First-principles data

* Ti2MoAl in Fm-3m, (110) surface, 8.9 Å film: DFT-PBE (remark: doubtful: it includes the strain energy of another functional's geometry) surface energy 2.0 J m-2
* cubic Li3Cd in Fm-3m, (110) face, 11.6 Å thick film: DFT (LDA) surface energy 0.8 J m-2
* alpha-quartz GeO2 in P3121, (0001) surface, 9.5 Å film: DFT-PBEsol surface energy 0.7 J m-2
* orthorhombic TaMoCo2 in Pmmm, (110) face, 4.3 Å thick film: DFT-PBEsol surface energy 2.7 J m-2